Calculated properties

RhCo$_{3}$N (space group Pm$\bar{3}$m), O replacing N, 1 in 8 / HISS / total spin magnetic moment of the cell: 55.19 μ_B / largest local spin magnetic moment μ$_{spin}$: 2.144 μ_B
Cu2NiSnO4 (space group P2/m), Co substituting for Cu (site 2 of 2), 6.25% Co / WC / total spin magnetic moment of the cell: 18 μ_B / largest local spin magnetic moment μ$_{spin}$: 2.010 μ_B
NbCo$_{2}$ (space group Fd$\bar{3}$m), Na replacing Nb, 1 in 8 / r²SCAN (remark: doubtful) / total spin magnetic moment of the cell: 26.34 μ_B
ordered W$_{0.25}$Mo$_{0.75}$S$_{0.75}$Se$_{1.25}$ (space group Pm), Sb replacing Se (site 4 of 5), 1 in 10 / DD-r²SCANH (remark: doubtful) / total spin magnetic moment of the cell: 0.250 μ_B / largest local spin magnetic moment μ$_{spin}$: 0.076 μ_B